Y2CuS2Te2O14 [P-1]
functional: optPBE-vdW
largest spin moment on one atom: 0.612 μB